Computed values

According to r²SCAN, V-doped 4H-SiC (P6₃mc, 3.0×10²¹ cm⁻³, 6.25% of Si sites substituted) (periodic array of neutral dopants, site beside 4 C (quasi-cubic), at the undoped r2SCAN lattice, site symmetry 3m) (remark: not checked against measurements) has an average distance from V to its nearest neighbors of 1.955 angstrom, a shortest nearest-neighbour bond length at the vanadium atom of 1.946 angstrom, a longest first-neighbour distance around the vanadium atom of 1.983 angstrom, a displacement of the V atom from its ideal lattice site of 0.03 angstrom, a magnetic moment per dopant atom of 1 μB and an average first-shell distance around the replaced atom in the undoped lattice of 1.885 angstrom.